[r2SCAN] ordered Ga0.5Al0.5As in P3m1, no. 156, +1.5% biaxial strain in the (0001) plane, other dimensions held: mean nearest-neighbour distance = 2.478 Å, d_min(Al–first shell) = 2.477 Å, largest Al–ligand distance in the first coordination shell = 2.481 Å
[PBEsol] KSePS in Cc: average high-frequency dielectric constant = 5.155, orientationally averaged refractive index in the long-wavelength limit = 2.270